First-principles data

formula & space group & case & method & remark & result \\
\hline
La₅Nd₃O₁₂ & I2₁2₁2₁, no. 24 & - & HSE06 hybrid DFT & - & ΔEf -3.50 eV atom⁻¹ \\
La₃MnW₅ReO₂₄ & P1, no. 1 & - & HSE06 hybrid DFT & - & theoretical band gap 3.47 eV \\
Nb₃S₄(310) & Pnnm, no. 58 & - & r²SCAN+rVV10 & - & surface energy σ 1.49 J/m² \\
Cs2PdI4 & P4/mmm & - & r²SCAN+rVV10 & - & ΔEf -1.11 eV atom⁻¹ \\
ZnBeS₂ & Pmc2₁, no. 26 & - & DD-RSH-CAM with spin-orbit coupling & - & theoretical band gap 5.11 eV \\
Sc3Mo8N16 & P2/m & - & r2SCAN meta-GGA & - & cell volume per atom 10.5 Å3/atom \\
Ba₁₃B₆₆ & P4/mmm, no. 123 & - & r²SCAN+rVV10 & - & theoretical density 4.34 g/cm^3; formation energy ΔEcp relative to the most competing phases 15 meV atom⁻¹; cohesion energy 6.12 eV atom⁻¹; electronic density of states at the Fermi level N(EF) 0.03 per eV per atom \\
ThH2S & Pmmn & - & HSE06 hybrid DFT & - & theoretical minimum direct band gap 2.64 eV; theoretical band gap with SOC 2.58 eV \\
AgHgCdInSe4 & I-4 & - & r²SCAN+rVV10 & - & theoretical density 6.28 g/cm^3; formation energy ΔEcp relative to the most competing phases 8 meV atom⁻¹; cohesion energy 2.82 eV atom⁻¹ \\
LaW₂O₇ & I4/mmm, no. 139 & - & r2SCAN meta-GGA & - & theoretical density 8.16 g/cm^3; formation energy ΔEcp relative to the most competing phases 96 meV atom⁻¹; cohesion energy 6.64 eV atom⁻¹; electronic density of states at the Fermi level N(EF) 0.10 per eV per atom \\
LaCo₉Ge₄ & I4/mcm, no. 140 & - & r2SCAN meta-GGA & - & bulk modulus K 150 GPa \\
Ca₃SiO₄(O₂) & C2/c, no. 15 & (211) facet & r²SCAN+rVV10 & about 0.4 eV less on a face of like energy & semilocal IP 4.76 eV; electron affinity at the semilocal level 0.16 eV \\